Task: estimate the mBEEF result for the (010) surface of SrPd2Al (space group Pmmn) (10.3 Å film).
Answer: work function φ 3.79 eV

Task: estimate the rVV10 result for monoclinic Hf2ZrTiTe8 (space group C2/m, No. 12).
Answer: density of states within about 0.4 eV of the Fermi energy 0.406 states/eV per atom